{"formula": "Pd6AuBi", "sg": "Fm-3m", "xc": "r2SCAN meta-GGA", "free-carrier plasma frequency [eV]": 2.83, "r.m.s. Fermi speed [×10⁵ m/s]": 2.90, "ρ·λ [×10⁻¹⁶ Ω m²]": 20.8}
{"formula": "Pd2ZnAl3", "sg": "P4/mmm", "xc": "r2SCAN meta-GGA", "free-carrier plasma frequency [eV]": 5.68, "r.m.s. Fermi speed [×10⁵ m/s]": 9.91, "ρ·λ [×10⁻¹⁶ Ω m²]": 15.9, "ωp,min [eV]": 3.95, "largest principal plasma frequency [eV]": 6.37, "ρ0λ along the best axis [×10⁻¹⁶ Ω m²]": 13.1}
{"formula": "Ca2MgN", "sg": "R-3m", "xc": "r2SCAN meta-GGA", "free-carrier plasma frequency [eV]": 4.64, "r.m.s. Fermi speed [×10⁵ m/s]": 8.01, "ρ·λ [×10⁻¹⁶ Ω m²]": 19.6, "ωp,min [eV]": 0.86, "largest principal plasma frequency [eV]": 5.65, "ρ0λ along the best axis [×10⁻¹⁶ Ω m²]": 13.3}
{"formula": "perovskite CaNbO3", "xc": "r2SCAN meta-GGA", "free-carrier plasma frequency [eV]": 4.05, "r.m.s. Fermi speed [×10⁵ m/s]": 4.89, "ρ·λ [×10⁻¹⁶ Ω m²]": 14.9, "ωp,min [eV]": 3.86, "largest principal plasma frequency [eV]": 4.22, "ρ0λ along the best axis [×10⁻¹⁶ Ω m²]": 13.6}